DFT results

Crystal; System; Method; Remark; out-of-plane polar displacement of cations relative to anions in cation layer 1 [Å]; out-of-plane polar displacement of cations relative to anions in cation layer 2 [Å]; out-of-plane polar displacement of cations relative to anions in cation layer 3 [Å]; out-of-plane polar displacement of cations relative to anions in cation layer 4 [Å]; out-of-plane polar displacement of cations relative to anions in cation layer 5 [Å]; out-of-plane polar displacement of cations relative to anions in cation layer 6 [Å]
TaC/ZnO/TaC stack in short circuit ((0001)-oriented wurtzite film, C-terminated (111) electrodes); 8 cation layers, rock-salt TaC strained to match the film, abrupt interfaces, single domain, layers numbered along the polarization direction; r²SCAN+rVV10; not checked against measurements; 0.63; 0.69; 0.67; 0.67; 0.66; 0.66
a shorted capacitor of wurtzite AlN (0001) between Ru(0001) electrodes; 8 cation planes thick, hcp Ru strained to fit the film, abrupt single-domain model, with 2/3 N added for each outermost cation at its top interface, polarized away from the top interface, planes counted from the interface that the polarization points away from; r²SCAN+rVV10; not checked against measurements; 0.56; 0.61; 0.61; 0.61; 0.61; 0.61